Calculated properties

Formula & Space group & Case & Theory & Remark & Result \\
\hline
Al$_4$N$_3$P & No. 156 & - & PBE+D3 & - & average DOS within approximately ±0.2 eV of the Fermi level 0.053 states/eV per atom \\
Co$_3$PbC & No. 221 & - & GGA-PBEsol & - & average DOS within approximately ±0.2 eV of the Fermi level 0.836 states/eV per atom; near-E$_F$ spin polarization -10.51 %; maximum atom-resolved spin moment 0.567 Bohr magnetons \\
Fe$_7$Pt & No. 229 & - & GGA-PBE & - & average DOS within approximately ±0.2 eV of the Fermi level 0.830 states/eV per atom; near-E$_F$ spin polarization 3.96 %; maximum atom-resolved spin moment 2.537 Bohr magnetons \\
GaSb$_2$P$_3$ & No. 119 & lattice fixed to that of GaAl$_2$P$_3$ & GGA-PBEsol & - & average DOS within approximately ±0.2 eV of the Fermi level 0.581 states/eV per atom \\
TaVS$_5$ & No. 107 & at 3 GPa & GGA-PBE & - & average DOS within approximately ±0.2 eV of the Fermi level 0.536 states/eV per atom \\
HfTiC$_2$ & No. 166 & - & MS2 & - & average DOS within approximately ±0.2 eV of the Fermi level 0.133 states/eV per atom \\
HfTi & No. 166 & - & GGA-PBE & - & average DOS within approximately ±0.2 eV of the Fermi level 1.681 states/eV per atom; mean magnitude of the group velocity on the Fermi surface 3.609 10⁵ m/s; relative total energy (C2 phase taken as zero) 96.75 meV atom⁻¹ \\
GeZnTe2 & I4/mcm & on the lattice of SnZnTe2 & LDA (VWN) & - & average DOS within approximately ±0.2 eV of the Fermi level 0.508 states/eV per atom \\
Cd$_2$Zn & No. 139 & - & r²SCAN & - & average DOS within approximately ±0.2 eV of the Fermi level 0.342 states/eV per atom; mean magnitude of the group velocity on the Fermi surface 13.45 10⁵ m/s \\
W$_2$TaN$_3$ & No. 187 & - & DFT-LDA & - & average DOS within approximately ±0.2 eV of the Fermi level 0.433 states/eV per atom \\
GePb$_5$C$_2$ & No. 160 & - & GGA-PBEsol & - & average DOS within approximately ±0.2 eV of the Fermi level 0.326 states/eV per atom \\
SnSiGe$_2$ & No. 160 & - & revPBE+SOC & doubtful & average DOS within approximately ±0.2 eV of the Fermi level 0.055 states/eV per atom \\